DFT results

1. monoclinic hafnium oxide, interstitial iridium, total spin moment of 2 μB in the +5 charge state and 1 μB in the +4 charge state: hybrid DFT (HSE06) (remark: an unsure charge correction; the host also self-traps holes; such barriers missed their lab check, and real ones can be far lower) height of the crossing point above the initial-state minimum in the configuration coordinate diagram, hole capture at q = +4 0.21 eV, ΔE$_b$ for h⁺ capture (Marcus), initial charge state +4 0.21 eV
2. zinc blende Si$_{0.5}$Ge$_{0.5}$, manganese dopant on a silicon site, ordered alloy, total magnetic moment 2 μB for q = +1 and 3 μB for q = 0: hybrid DFT (HSE06) (remark: may be a broken-symmetry spin state; the carrier changes its orbital on the way; from an extrapolated curve; such barriers missed their lab check, and real ones can be far lower) classical activation energy for electron capture at charge +1, from the CC diagram 2.37 eV
3. beta-silicon nitride, osmium dopant on a silicon site, total spin moment of 1 μB in the -3 charge state and 2 μB in the -4 charge state: HISS (remark: one charge is never the lowest (negative U); the spin is unsure; an unsure charge correction; such barriers missed their lab check, and real ones can be far lower) classical activation energy for electron capture at charge -3, from the CC diagram 0.01 eV, nonradiative electron capture barrier in the Marcus approximation, charge state -3 before capture 0.00 eV
4. cubic indium oxide, chromium dopant on an indium site, 6-fold O-coordinated In site, mean distance 2.19 Å, total magnetic moment 2 μB for q = +1 and 3 μB for q = 0, metastable configuration for q = 0: HISS (remark: the host also self-traps holes; such barriers missed their lab check, and real ones can be far lower) height of the crossing point above the initial-state minimum in the configuration coordinate diagram, hole capture at q = 0 0.05 eV, ΔE$_b$ for h⁺ capture (Marcus), initial charge state 0 0.03 eV
5. zincite (zinc oxide), rhodium dopant on a zinc site, total spin moment of 1 μB in the +2 charge state and 2 μB in the +1 charge state: HISS (remark: such barriers missed their lab check, and real ones can be far lower) classical activation energy for electron capture at charge +2, from the CC diagram 0.36 eV, nonradiative electron capture barrier in the Marcus approximation, charge state +2 before capture 0.43 eV, height of the crossing point above the initial-state minimum in the configuration coordinate diagram, hole capture at q = +1 0.01 eV, ΔE$_b$ for h⁺ capture (Marcus), initial charge state +1 0.01 eV
6. zinc blende gallium arsenide, phosphorus dopant on a gallium site, total spin moment of 0 μB in the +2 charge state and 1 μB in the +1 charge state: HISS (remark: from an extrapolated curve; such barriers missed their lab check, and real ones can be far lower) classical activation energy for electron capture at charge +2, from the CC diagram 0.55 eV
7. 4H-silicon carbide, technetium dopant on a silicon site, Si_h site, net magnetic moment 1 μB when the charge is 0 and 0 μB when it is -1: DFT (r2SCAN) (remark: such barriers missed their lab check, and real ones can be far lower) classical activation energy for electron capture at charge 0, from the CC diagram 0.17 eV, nonradiative electron capture barrier in the Marcus approximation, charge state 0 before capture 0.15 eV
8. monoclinic zirconia, zirconium monovacancy, total spin moment of 1 μB in the -3 charge state and 0 μB in the -4 charge state: DD-r2SCAN (remark: one charge is never the lowest (negative U); the carrier changes its orbital on the way; the host also self-traps holes; from an extrapolated curve; such barriers missed their lab check, and real ones can be far lower) height of the crossing point above the initial-state minimum in the configuration coordinate diagram, hole capture at q = -4 0.09 eV
9. diamond-cubic germanium, antimony–vacancy pair (E center), total spin moment of 1 μB in the 0 charge state and 2 μB in the -1 charge state: hybrid DFT (HSE06) (remark: the spin is unsure; depends on the cell's size; from an extrapolated curve; such barriers missed their lab check, and real ones can be far lower) classical activation energy for electron capture at charge 0, from the CC diagram 1.03 eV
10. alpha-alumina (R-3c), ruthenium dopant on an aluminum site, total spin moment of 2 μB in the +1 charge state and 1 μB in the 0 charge state: HISS (remark: from an extrapolated curve; such barriers missed their lab check, and real ones can be far lower) height of the crossing point above the initial-state minimum in the configuration coordinate diagram, hole capture at q = 0 1.03 eV
11. wurtzite AlN (P63mc), vacancy of N, net spin 0 μB at charge +1 and 1 μB at charge 0: HISS (remark: from an extrapolated curve; such barriers missed their lab check, and real ones can be far lower) classical activation energy for electron capture at charge +1, from the CC diagram 0.20 eV
12. monoclinic InGaZnO$_4$ (IGZO) (P2/m), tin dopant on a gallium site adjacent to an oxygen monovacancy, cation-ordered model, O sublattice site surrounded by 2 Ga + 2 Zn at 1.99 Å on average, spin moment 0 μB at charge +3 and 1 μB at charge +2, higher-energy local minimum at charge +3: HISS (remark: one charge is never the lowest (negative U); the pair isn't bound at some charges; from an extrapolated curve; such barriers missed their lab check, and real ones can be far lower) classical activation energy for electron capture at charge +3, from the CC diagram 0.12 eV